DFT results

Li-Mg-Cd compound LiMg2Cd [Fm-3m] / r2SCAN meta-GGA / net magnetization 0.00 μB/atom
tetragonal RbCrF3 perovskite [I4/mcm] / HSE06 hybrid DFT / calculated minimum direct band gap 3.95 eV
Sr2Y5As4 [P-3m1], element: Sr / a learned potential, harmonic, on a structure that the potential relaxed and DFT didn't / lowest Γ-point optical phonon frequency from a machine-learned potential (negative if imaginary) 22 cm⁻¹ / highest Γ-point phonon frequency without LO-TO splitting (machine-learning potential) 218 cm⁻¹ / lowest cell-doubling zone-boundary phonon frequency (MLIP, imaginary modes shown as negative) 8 cm⁻¹ / largest imaginary phonon frequency from a machine-learning potential (given as negative, 0 if none) 0 cm⁻¹ / maximum phonon frequency (machine-learning potential) 218 cm⁻¹ / ⟨ωph⟩ (ML potential) 138 cm⁻¹
ordered K0.6Na0.4I [Immm] / HSE06 hybrid DFT / calculated minimum direct band gap 4.80 eV / calculated electronic band gap Eg with SOC included 4.46 eV